First-principles data

Within MACE-MPA-0 (machine-learned potential), ordered In$_{0.4}$Ga$_{0.2}$Al$_{0.4}$P (space group Cm, No. 8) (+1.5% biaxial strain parallel to (100)) is found to have a mean atomic volume of 23.4 Å3/atom.